Calculations on a (11-20)-oriented surface of AlBN2 [P3m1, No. 156] (4.3-Å-thick slab) with PET-MAD-S 1.6+D3(BJ) (machine-learned potential) yield a surface energy of 1.74 J/m2.

Calculations on a (0001)-oriented surface of ilmenite-type magnesium metastannate [R-3, No. 148] (18.6-Å-thick slab) with HSE06@PBE yield an electron affinity of 2.54 eV.

With DFT-LDA, we obtain for a neutral W vacancy in WP [P-6m2] (36-atom cell) a density of states within about 0.4 eV of the Fermi level of 0.401 states/eV per atom.

Calculations on the V_Mo^{×} defect (site 1 of 4) in ordered MoSe1.75Te0.25 [P3m1, No. 156] (periodic cell with 48 atoms) with GFN1-xTB (tight binding) yield a calculated gap between filled and empty levels of 0.000 eV.

With HSE, we obtain for a (11-20)-oriented surface of ZnSiCS [R3m, No. 160] (9.9-Å-thick slab) a calculated band gap of 1.90 eV.

Calculations on PdPt3GeSi3 [Pm] with PET-OMat-S (machine-learned potential) yield a volume of 15.6 Å³/atom.

Calculations on ordered Si0.5Ge0.3Sn0.2 [R3m, No. 160] with PET-OMat-S (machine-learned potential) yield a formation energy of 0.10 eV/atom.

Calculations on a (110)-oriented surface of CsCl-type cesium bromide [Pm-3m, No. 221] (18.0-Å-thick slab) with GGA-PBEsol yield an electron affinity of 1.25 eV.

Calculations on the Zr_Ti defect in alpha-titanium (1 in every 36 substituted) with GGA-PBEsol yield a density of states within about 0.4 eV of the Fermi level of 1.277 states/eV per atom.

Calculations on W2MoO9 [P-3m1, No. 164] with GGA-PBEsol yield a calculated band gap of 0.29 eV.

Calculations on Y2TaNbO8 [C2, No. 5] with GGA-PBE yield a volume of 12.6 Å³/atom.

With DFT-LDA, we obtain for the (100) surface of In2AlAs3 [I-4m2] (6.4 Å film) (remark: doubtful: it includes the strain energy of another functional's geometry) a surface energy of 0.75 J/m2.